N12 predicts that Bi_Te in CdHg2SeTe2 (space group I-4m2) (1/10 substitution) (remark: doubtful) has a net spin moment of the cell of 0.000 μB and a largest spin moment on one atom of 0.000 μB. DFT-PBEsol gives O_F in SrMnF6 (space group R-3m) (1/24 substitution) a net spin moment of the cell of 11 μB and a largest spin moment on one atom of 2.475 μB. DFT (r2SCAN) predicts that Ir_Nb in NbVO5 (space group Pnma) (1/4 substitution) has a net spin moment of the cell of 2 μB and a largest spin moment on one atom of 0.843 μB. TASK predicts that Si_S in B3 beryllium monosulfide (1/27 substitution) has a net spin moment of the cell of 1.988 μB and a largest spin moment on one atom of 0.477 μB.